{"formula": "HfO2(-111) in the monoclinic phase, hydroxylated, with 2.3 atop and 2.3 bridge-site OH per nm² and 3.1 OH per nm² exchanged for F", "case": "1.31 nm^2 surface supercell", "xc": "r2SCAN+rVV10", "remark": "from a provisional projection", "average ICOHP of the F-Hf bonds for added F coordinated to 1 Hf [eV]": -6.64, "avg. F-Hf bond order from ICOBI, added F on 1 Hf": 0.77}